Calculated properties

We ran DD-PBE0 on HSE06 geometries on a Sc–H defect pair (Sc_Al–H_i) in wurtzite aluminium nitride (charge 0, spin 1/2, about Cs symmetry, nucleus: N with 4 Al at 1.89 to 1.93 Å and 1 H at 2.09 Å, 2.09 Å from the atom with the most spin, mean of 2 alike) (remark: this charge is never the stable one) and found that its ¹⁴N Fermi contact hyperfine constant is 12.0 MHz, its ¹⁴N anisotropic hyperfine constant b (A∥ = a + 2b) is 3.80 MHz, its CQ(¹⁴N) is 0.24 MHz and its net spin within the atom's Voronoi cell is 0.068 electrons. When B on the N site in h-boron nitride (#194) (at the measured lattice, charge -1, spin 1/2, about C3v symmetry, nucleus: N with 3 B at 1.44 to 1.45 Å, 3.27 Å from the atom with the most spin, mean of 3 alike) is calculated with HSE06, the ¹⁴N Fermi contact hyperfine constant is 3.96 MHz, the ¹⁴N anisotropic hyperfine constant b (A∥ = a + 2b) is 0.90 MHz, the CQ(¹⁴N) is -0.17 MHz, the η is 0.01, the net spin within the atom's Voronoi cell is 0.019 electrons and the s-projected spin magnetization within the atom's PAW sphere is 0.001 electrons.